Calculated properties

HSE06 + spin-orbit coupling gives holes in CuRhSnS4 (Imma) a Seebeck coefficient (1e+18 cm⁻³ doping, 300 K) of 603 μV/K, a Seebeck coefficient (1e+19 cm⁻³ doping, 300 K) of 406 μV/K, a Seebeck coefficient (1e+20 cm⁻³ doping, 300 K) of 220 μV/K and a Seebeck coefficient (1e+21 cm⁻³ doping, 300 K) of 96 μV/K. r2SCAN + spin-orbit coupling predicts that Mn2NbSe6 (C2/m, No. 12) has a magnetocrystalline anisotropy constant of 0.13 MJ/m³, an E_MCA of 0.053 meV per magnetic atom, an anisotropy field of 0.81 T, a magnetic hardness parameter √(K/(μ₀M_s²)) of 1.00 and a theoretical maximum energy product of 33 kJ/m³.